The reaction Ru(EtCp)(NC4H4) → Ru(EtCp)* + NC4H4* (Ru(EtCp)(NC4H4) = (ethylcyclopentadienyl)(pyrrolyl)ruthenium) at a full inhibitor layer of acetylacetone (enol) (bound by Hacac → C5H7O2* + ½ H2; 3.4 per nm²) on TiN (100), bare (surface cell area 1.78 nm²) was studied in rev-vdW-DF2//r2SCAN+rVV10 (remark: not checked against measurements; a surface atom is drawn up, over an unknown barrier; from a constrained structure, not a true saddle; its electronic state is in doubt), where its transition-state energy (relative to the separated reactants) equals 6.31 eV, its activation barrier (from the adsorbed state) equals 6.81 eV and its shift of the transition-state energy by the inhibitor (inhibited less uninhibited surface, each at its best site) equals 6.59 eV.